DFT results

AlHf$_{4}$C$_{2}$Se (P$\bar{6}$m2); PET-OMAD-S (machine-learned potential); compression modulus 142 GPa
Bi$_{2}$Ga$_{2}$Cs$_{2}$O (C2/m); SevenNet-l3i5 (machine-learned potential); compression modulus 12 GPa
Ga$_{2}$ZnCuLa (I$\bar{4}$m2); HSE06 hybrid DFT; compression modulus 80 GPa
ZrGa2Al (I-4m2); SevenNet-l3i5 (machine-learned potential); compression modulus 110 GPa